| Compound | Symmetry | Case | Theory | Volume [Å3/atom] |
|---|---|---|---|---|
| MnBr2 | C2/m | at 3 GPa | DFT (LDA) | 22.5 |
| PbNbO3 | Pm-3m | - | TPSS | 13.5 |